Calculated properties

rhombohedral RbYS₂ (R3̄m, rhombohedral); HSE06@PBE; calculated minimum vertical band gap: 4.059 eV
6H-SiC (P63mc), +1.6% biaxial strain in the (11-20) plane; HSE06@PBE; calculated minimum vertical band gap: 4.084 eV [experiment: unstrained SiC (3C, F-43m): smallest direct gap = 6.0 eV (298 K)]
sphalerite-type cadmium(II) telluride; MS2; calculated minimum vertical band gap: 1.020 eV [experiment: band gap = 1.5 eV (bulk)]
rhombohedral NaNCO (R3m, rhombohedral); vdW-DF2; calculated minimum vertical band gap: 4.357 eV